PET-OMat-S (machine-learned potential) run on Co2IrSi6 in No. 164 finished: GH = 53.50 GPa, Young's modulus E in the Hill approximation = 142.6 GPa, elastic constant C11 = 203.9 GPa, elastic constant C12 = 83.62 GPa, elastic constant C13 = 123.4 GPa, elastic constant C33 = 224.1 GPa
PET-OMat-S (machine-learned potential) run on MnPdPt2Ni4 in No. 25 finished: GH = 75.24 GPa, Young's modulus E in the Hill approximation = 196.5 GPa, ν_VRH = 0.306, polycrystalline longitudinal elastic wave velocity vl = 4.623 km s⁻¹, polycrystalline transverse sound velocity = 2.445 km s⁻¹, elastic-constant Debye temperature TD = 346.3 K
LDA run on ordered In0.5Al0.25Ga0.25Sb0.75As0.25 in No. 38 finished: GH = 27.83 GPa, Young's modulus E in the Hill approximation = 71.13 GPa, ν_VRH = 0.278, theoretical Vickers hardness (Hv, empirical model) = 4.202 GPa, polycrystalline longitudinal elastic wave velocity vl = 4.076 km s⁻¹, polycrystalline transverse sound velocity = 2.261 km s⁻¹
SevenNet-l3i5 (machine-learned potential) run on LaSi2TaO8 in No. 119 finished: GH = 61.39 GPa, Young's modulus E in the Hill approximation = 164.6 GPa, elastic constant C11 = 302.9 GPa, elastic constant C12 = 50.00 GPa, elastic constant C13 = 118.6 GPa, elastic constant C33 = 407.9 GPa
r2SCAN run on SiC in No. 187 finished: GH = 171.9 GPa, Young's modulus E in the Hill approximation = 402.9 GPa, elastic constant C11 = 501.2 GPa, elastic constant C12 = 89.13 GPa, elastic constant C13 = 27.81 GPa; vs expt.: SiC (hexagonal, P63mc): Young's modulus 400 GPa; SiC (α, P63mc): shear modulus 191 GPa (polycrystal, dynamic resonance)
SevenNet-l3i5 (machine-learned potential) run on Mn6ZnGeC2 in No. 123 finished: GH = 68.18 GPa, Young's modulus E in the Hill approximation = 179.2 GPa, elastic constant C11 = 271.4 GPa, elastic constant C12 = 90.66 GPa, elastic constant C13 = 105.1 GPa, elastic constant C33 = 309.1 GPa
SevenNet-0 (machine-learned potential) run on YCd3 in No. 225 finished: GH = 9.71 GPa, Young's modulus E in the Hill approximation = 27.49 GPa, elastic constant C11 = 59.22 GPa, elastic constant C12 = 52.13 GPa, elastic constant C44 = 18.52 GPa, ν_VRH = 0.416
MACE-MPA-0 (machine-learned potential) run on ordered In0.5Ga0.25Al0.25As in No. 111, on the lattice of In2GaAlSb4 finished: GH = 21.72 GPa, Young's modulus E in the Hill approximation = 47.53 GPa, elastic constant C11 = 41.82 GPa, elastic constant C12 = 8.38 GPa, elastic constant C13 = 8.55 GPa, elastic constant C33 = 41.13 GPa
SevenNet-l3i5 (machine-learned potential) run on La3RuAl2O9 in No. 123 finished: GH = 66.33 GPa, Young's modulus E in the Hill approximation = 178.0 GPa, elastic constant C11 = 293.7 GPa, elastic constant C12 = 159.4 GPa, elastic constant C13 = 126.9 GPa, elastic constant C33 = 277.9 GPa
MACE-MPA-0 (machine-learned potential) run on Y2RhZn in No. 123 finished: GH = 33.99 GPa, Young's modulus E in the Hill approximation = 89.25 GPa, elastic constant C11 = 125.5 GPa, elastic constant C12 = 62.00 GPa, elastic constant C13 = 57.93 GPa, elastic constant C33 = 110.6 GPa
PBEsol run on InAl2As3 in No. 119 finished: GH = 34.34 GPa, Young's modulus E in the Hill approximation = 87.88 GPa, elastic constant C11 = 120.2 GPa, elastic constant C12 = 29.17 GPa, elastic constant C13 = 51.10 GPa
PET-MAD-S 1.6 (machine-learned potential) run on ordered Sn0.5Ge0.25Si0.25 in No. 115 finished: GH = 24.38 GPa, Young's modulus E in the Hill approximation = 63.58 GPa, elastic constant C11 = 91.44 GPa, elastic constant C12 = 28.10 GPa, elastic constant C13 = 43.14 GPa, elastic constant C33 = 74.99 GPa